Compound	Symmetry	Case	Functional	ΔE_ads of undissociated N₂ at the RPBE level [eV]
ZrFeP (zirconium iron phosphide)	P6̄2m	(112̄1) facet	RPBE	-0.54
Ba₃InO (barium indium oxide)	Pm3̄m	(110) facet	RPBE	-0.28
intermetallic Th₂Co₂In(010) slab	Cmmm	-	RPBE	-0.72
Ba4InO	Cmcm	(010) surface	RPBE	-0.73
CrNb2O3	P4/mmm	(100) surface	RPBE	-0.81
intermetallic Sc₂Ni₂In(201) slab	P4/mbm	-	RPBE	-0.24
intermetallic ZrNb₇In₂₀(011) slab	Pmm2	-	RPBE	-1.29
Mn₂Fe₇Si₃ (manganese iron silicide)	P3̄m1	(112̄0) facet	RPBE	-0.53
CrSi2-type TaGe₂(112̄1) slab	-	-	RPBE	-0.68
TiTa₆MoP₈ (titanium tantalum molybdenum phosphide)	Cmm2	(001) facet	RPBE	-1.25
ScNi₄Ge (scandium nickel germanide)	Cmmm	(110) facet	RPBE	-1.33
Fe2P-type Mn2P	P-62m	(11-21) surface	RPBE	-0.47
TiTa₂WP₄ (titanium tantalum tungsten phosphide)	Pmm2	(001) facet	RPBE	-1.49
Y3SiTe2	C2/m	(131) surface	RPBE	-0.24
Cr2CoB2	Immm	(211) surface	RPBE	-0.42
intermetallic YNi₂Zn₃(101̄0) slab	P6/mmm	-	RPBE	-0.21
Lu₃Y₃NiCuGe₄(010) slab	P2/c	-	RPBE	-1.18
C15 LaAl₂(111) slab	-	-	RPBE	-0.50
LiTb2Ni2	P4/mbm	(110) surface	RPBE	-1.10
MnFe5Al2	P-4m2	(112) surface	RPBE	-0.42
intermetallic Tc₃Co(0001) slab	R3̄m	-	RPBE	-0.50
bcc Ta(110) slab	-	-	RPBE	-2.41
intermetallic Y₂OsPtAl₂(011) slab	Pmc2₁	-	RPBE	-0.89
Yb₂MgMnCo₄Ni(101) slab	Imma	-	RPBE	-0.60